## bismuth vanadium oxide (Bi25VO40) (space group No. 5), H interstitial
r2SCAN, against HSE06's band edges results
donor level below the CBM: 0.20 eV
deepest defect level measured from the nearest band edge: 0.20 eV
E_A − E_V: 2.77 eV
E_f(H_i⁺) at the VBM referenced to H2(g): -1.87 eV

## zirconium carbide (Zr10C9) (space group No. 15)
RPBE results
H adsorption energy (RPBE): -0.97 eV